Simulation summary

According to r2SCAN meta-GGA, O on Se's site next to P on Se's site in 2H-WSe2 [P63/mmc] (2H polytype, at the measured lattice, charge -1, C3v symmetry) has a mean O–W distance (defect O to 3 W neighbours) of 2.070 Å, a mean P–W distance (defect P to 3 W neighbours) of 2.434 Å and a net spin magnetic moment of 0 μ_B.